DFT results

Q: What does LAK with a full core hole on r2SCAN geometries give for an O atom (neighbours Ga at 1.88 Å (which has 4 O), In at 2.05 Å (5 O), In at 2.36 Å (7 O), In at 2.44 Å (6 O); 2.31 Å from the defect) at an O vacancy (charge +2; the missing O was bonded to 3 In and 1 Ga; nearest metals In at 2.4 Å, In at 2.4 Å, In at 2.5 Å, Ga at 2.6 Å and Ga at 2.6 Å) in amorphous InGaZnO_x (In/Ga/Zn molar ratio 2/3/1) (remark: such values missed their lab check; a learned potential made the glass; includes a lasting rearrangement of the glass)?
A: The oxygen K-edge absorption threshold shift ΔE relative to the same atom in the absence of the defect is -0.18 eV and the centre-of-gravity shift of the O K-edge absorption spectrum with respect to the same atom in the defect-free cell is 0.07 eV.

Task: estimate the optB88-vdW//rev-vdW-DF2 result for the SiH₃Cl* → SiH₃* + Cl* step on Ni/Si-terminated NiSi(111) carrying 1.9 preadsorbed acetylacetonate (acac) ligands per nm² (1.54 nm² cell, acac: acetylacetonate) (remark: the same calculation in rev-vdW-DF2 missed its lab check on clean surfaces' barriers; the clean surface was searched harder than the layer; getting through the layer probably has a higher barrier; the clean surface's cell may differ in width; it binds differently on the clean surface).
Answer: difference in gas-referenced transition-state energy between the covered and clean surfaces (covered − clean) -0.36 eV

Q: What does r2SCAN meta-GGA give for the recoil ejection of SiH2F from the surface of HF-treated Si(111) (starting termination of one H per top Si, uptake of 3.5 HF per nm²) (center-of-mass impulse on SiH₂F along the outward normal, with its Si atom 0.64 Å below the highest atom and 1 Si-Si bond to the substrate, cell area 1.15 nm², T = 0 K) (remark: this method missed its lab check on differences between elements' cohesive energies)?
A: The ΔE for removal of neutral SiH₂F to infinity (all atoms frozen) is 2.99 eV.

Q: What does LAK ΔSCF on r2SCAN geometries give for the nearest metal to an H on metal at interstitial H (charge -1) in amorphous InGaZnO_x (In/Ga/Zn molar ratio 3/1/1) (remark: not checked against measurements; a learned potential made the glass; without the cell's charged background, about 0.2 eV higher per unit of positive charge; some sites include a lasting rearrangement of the glass; most sites probably have a lower form)?
A: The avg. ΔBE(Zn 2p) (11 Zn sites, vs. mean Zn BE of the defect-free film) is 0.07 eV, the Zn 2p binding energy minus its mean value in the defect-free film (minimum over 11 Zn sites) is -0.21 eV, the highest zinc 2p binding-energy shift among the 11 sites occupied by zinc, with that element's mean in the defect-free film taken as zero is 0.41 eV, the Zn 2p XPS binding energy shift from the zinc average of the defect-free film, mean of the 7 sites coordinated to 3 O and 1 H is -0.01 eV and the Zn 2p XPS binding energy shift from the zinc average of the defect-free film, mean of the 4 sites coordinated to 4 O and 1 H is 0.22 eV.

Q: What does LAK on r2SCAN geometries give for an O atom (bonded to 4 In; 3.13 Å from the defect) at interstitial H (charge -1; as a hydroxyl; nearest metals Ga at 2.6 Å, In at 2.7 Å, In at 2.7 Å, In at 2.8 Å and Ga at 3.0 Å) in amorphous In-Ga-O with In:Ga = 2:1 (remark: such values missed their lab check; a learned potential made the glass; it may ionize in a larger cell; metals trap two of the electrons, and in HSE06 such forms are almost never as stable as charge +1)?
A: The ¹⁷O quadrupolar coupling constant C_Q is 2.82 MHz.

Q: What does r2SCAN+rVV10 give for the reaction W(NtBu)2(NMe2)2 → W(NtBu)2(NMe2)* + NMe2* (dissociative adsorption) on clean (100) surface of TiN (A = 1.16 nm² per surface cell) (remark: this method missed its lab check on barriers; a lower path may exist; crowded by its periodic images)?
A: The activation energy with respect to the adsorbed reactant is 1.09 eV, the saddle-point energy relative to the separated reactants is -2.24 eV, the activation energy of the reverse reaction is 0.34 eV and the overall energy barrier (largest rise from any state to a later one) is 1.09 eV.

Task: estimate the r2SCAN+rVV10 result for a VN(001)/P4mm-PbZr₀.₅Ti₀.₅O₃(001)/VN(001) capacitor under short-circuit boundary conditions (17 cation planes thick, ending in (Zr,Ti)O2, ordered alloy, rock-salt VN strained to fit the film, abrupt single-domain model, planes counted from the interface that the polarization points away from) (remark: not checked against measurements).
Answer: mean cation Bader charge q_Bader in cation plane 13 2.46 e, mean cation Bader charge q_Bader in cation plane 14 1.40 e, mean cation Bader charge q_Bader in cation plane 15 2.45 e, mean cation Bader charge q_Bader in cation plane 16 1.39 e and mean cation Bader charge q_Bader in cation plane 17 2.18 e

Task: estimate the HSE06 ΔSCF on r2SCAN+rVV10 geometries result for a W atom (in Cl3H2NW; bonded to N and 3 Cl, and to 2 O of the surface) of the adsorbed product of the step O-WCl4* + NH3 → O-WCl3(NH2)* + HCl (earlier: WCl5 binds at O-H and loses Cl as HCl) on hydroxylated α-cristobalite SiO₂(101) (single silanols, 4.9 OH/nm²) (adsorption density 0.61 nm⁻²) (remark: its lab check passed, but had no case like this; its calibration, in a metal, may not carry over; the product may have lower forms; about the mean of a spin-split line; less sure for a transition metal in a compound).
Answer: W 4f7/2 core ionization energy (relative to the vacuum level of the surface with no adsorbate, calibrated using one experimental peak) 40.91 eV

Q: What does optB86b-vdW on r2SCAN geometries give for potassium at the silicon position (K_Si) in molybdenum disilicide (MoSi₂) in I4/mmm (Δμ_i ≤ 0 and vacancy E_f ≥ 0 as the only bounds on the rich limits, no limits from other compounds) (remark: not checked against measurements; may not be converged with the cell's size)?
A: The K impurity formation energy in the Mo-rich limit, referenced to bulk K is 5.37 eV and the K impurity formation energy in the Si-rich limit, referenced to bulk K is 6.06 eV.

Task: estimate the r2SCAN+rVV10 result for a 3-layer stack of α-In2Se3-type In2S3 (fourfold side down) in AbBcA BaAcB AbBcA stacking (stacking listed bottom to top, anions in uppercase) (remark: not checked against measurements; rough, as the gap is nearly or fully closed).
Answer: valence-band maximum (VBM) aligned to the vacuum above the slab (at a fraction 0.29 of the Γ→M line) -7.413 eV, layer-projected weight of the valence band maximum (VBM) on layer 1 from the bottom 0.00 %, layer-projected weight of the valence band maximum (VBM) on layer 2 from the bottom 0.00 %, layer-projected weight of the valence band maximum (VBM) on layer 3 from the bottom 100 %, CBM at Γ vs. vacuum (top surface) -7.451 eV and fraction of the CBM probability density in layer 1 from the bottom 0.00 %

Task: estimate the BEEF-vdW on rev-vdW-DF2 geometries result for an ordered monolayer of the phosphonic acid C4H11O3P (R-PO(OH)2 → RPO3H* + H*, R = butyl, H* on a surface anion) on bare tetragonal SrTiO3(001), TiO2-ended (2.2 molecules/nm², 2 per cell) (remark: not checked against measurements).
Answer: average reaction energy per adsorbate (uncoated surface and gas as reference, negative = favourable) -2.94 eV

Task: estimate the RPBE//rev-vdW-DF2 result for the reaction Rh(cod)(Cp)* + O* → Rh(cyclo[CCHCHCHCH])(cod)* + OH* on Rh(211) precovered with 7.9 O per nm² (1.78 nm² cell, cod: 1,5-cyclooctadiene) (remark: the surface itself rearranges; the layer rearranges into a higher form than its reference, and a lower one may exist; an adsorbate's ring lies on the surface, and has nearly left its metal).
Answer: activation energy E_a (reference: reactants adsorbed separately) 0.50 eV